r²SCAN gives Cu3 S1 Se2 (Cc, monoclinic) a Drude plasma energy ħΩ_p of 4.91 eV, a v_F,rms of 4.67 ×10⁵ m/s, an interconnect figure of merit ρλ of 10.2 ×10⁻¹⁶ Ω m², a ħω_p,min of 4.83 eV, a ħω_p (max) of 5.04 eV and a ρλ product along the best axis of 9.83 ×10⁻¹⁶ Ω m².